DFT results

Formula, Symmetry, System, Method, Remark, Isotropic ¹¹⁵In hyperfine coupling a [MHz], Axial ¹¹⁵In hyperfine coupling b (A∥ = a + 2b) [MHz]
bixbyite In2O3, Ia-3, "Rh on In's site, charge +2, spin 1, on the In site with 6 O at a mean 2.18 Å, about Ci symmetry, nucleus: In with 6 O at 2.10 to 2.27 Å, 3.87 Å from the atom with the most spin, mean of 2 alike", HSE06, the isotropic part lacks core polarization, -21.6, 1.11